Simulation summary

crystal & symmetry & method & G [GPa] & tensile modulus [GPa] \\
\hline
Hf$_{7}$ScO$_{16}$ & Fm$\bar{3}$m, No. 225 & r²SCAN & 106 & 279 \\